{"formula": "an O vacancy with 2 N in place of 2 O beside it near the interface of amorphous HfO2 on amorphous InGa3Zn2O8", "case": "0.2 Å into the amorphous HfO2 from interface 1", "xc": "TASK", "remark": "one site in one model; the glass itself may hold the carrier; includes a wider rearrangement of the stack; the same calculation in HSE06 missed its lab check", "(+2/0) charge transition level above the VBM of amorphous InGa3Zn2O8 [eV]": 1.80}
{"formula": "V_O + NH complex near the a-Al2O3/a-InGa3Zn2O8 interface", "case": "d_int = 0.7 Å (in a-Al2O3, from interface #1)", "xc": "HISS", "remark": "one site in one model; includes a wider rearrangement of the stack; the same calculation in HSE06 missed its lab check", "(+2/0) charge transition level above the VBM of amorphous InGa3Zn2O8 [eV]": 1.92}